Computed values

| Compound | System | Functional | Remark | (+2/+1) charge transition level above the VBM of monoclinic HfO2 [eV] |
|---|---|---|---|---|
| an O vacancy near the interface of monoclinic HfO2(001) on amorphous SiO2 | 3.4 Å into the monoclinic HfO2 from interface 1, at a site bonded to 3 Hf | TASK | one site in one model; a metastable level in HSE06; the defect moves or rebonds away from this site; a nearby site is lower; a lower state of another sort isn't counted; the same calculation in HSE06 missed its lab check | 4.47 |